Computed values

formula & space group & case & method & theoretical band-gap energy [eV] \\
\hline
TeS2 (tellurium disulfide) & R-3m & - & MS2 & 0.50 \\
ScGaAl2N4 & Pmm2 & under biaxial strain of +2% in the (001) plane & DFT-r2SCAN & 3.11 \\